At the PBEsol level, Ta3HfN4 [C2/m] shows a density of electronic states g(E) within roughly 0.2 eV on either side of the Fermi level of 0.308 states/eV per atom.